Computed values

We ran r2SCAN+rVV10 on an isolated slab with 5 metal-atom layers built from bulk P21/c Hf₀.₅Zr₀.₅O₂ in the (-111) orientation (Hf/Zr alternating plane by plane, εxx = εyy = +3%, unpassivated) (remark: not checked against measurements) and found that its tension-positive in-plane stress of the strain-matched bulk in the direction of the 6.93 Å cell edge is 9.50 GPa, its in-plane normal stress of the equally strained bulk transverse to the 6.93 Å lattice vector (positive in tension) is 11.53 GPa, its magnitude of the in-plane shear stress along the 6.93 Å cell edge in the bulk crystal at the same strain is 1.39 GPa, its surface stress f along the 6.93 Å cell axis (f > 0 for tension) is 4.26 N/m, its surface stress component perpendicular to the 6.93 Å axis (positive in tension) is 2.29 N/m and its unsigned shear surface stress along the cell's 6.93 Å side is 0.03 N/m.